Computed values

We ran transition-state theory on rev-vdW-DF2//r2SCAN+rVV10 on the reaction AsH2C(CH3)3(g) → AsHC(CH3)3* + H* (dissociative adsorption) at the two atoms of the upper terrace's last dimer (bare Si and bare Si) on otherwise H-covered Si(001)-(2×1) with SB steps (rebonded) (surface supercell of 4.73 nm²) (remark: r2SCAN+rVV10 missed its lab check on barriers) and found that its log10(k/s⁻¹) from the adsorbed state at 400 °C is 9.9, its log10(k/s⁻¹) from the adsorbed state at 600 °C is 10.6, its log10(k/s⁻¹) from the adsorbed state at 800 °C is 11.0 and its log10(k/s⁻¹) from the adsorbed state at 1000 °C is 11.3.
We ran transition-state theory on HSE06-D3(BJ)//r2SCAN+rVV10 with a ωB97M-V cluster correction on the etch step (*O)2SiF2 + H2O(g) + H2O(g) → (*O)SiF2(OH) + *OH + H2O(g) (H2O breaking the Si-O back bond, with a second H2O as the proton's relay) on α-quartz SiO₂(0001) with a geminal silanol density of 9.7 nm⁻² (in-plane cell area of 1.44 nm²) (remark: r2SCAN+rVV10 missed its lab check on barriers) and found that its log10(k/s⁻¹) for barrier crossing from the adsorbed state at 25 °C is -14.9, its log10(k/s⁻¹) for barrier crossing from the adsorbed state at 250 °C is -4.4 and its log10(k/s⁻¹) for barrier crossing from the adsorbed state at 600 °C is 1.1.